Simulation summary

optB86b-vdW predicts that Mn4Pt2CuAg (C222) (remark: not the ground state; doubtful: it includes the strain energy of another functional's geometry) has an alloy formation enthalpy from the I-4m2 parent compounds Mn2PtCu and Mn2PtAg of 10.62 meV per atom.